Task: estimate the r²SCAN result for the tetragonal cupric oxide (201) surface (P4_2/mmc) (remark: may be polar).
Answer: surface energy 1.08 J/m^2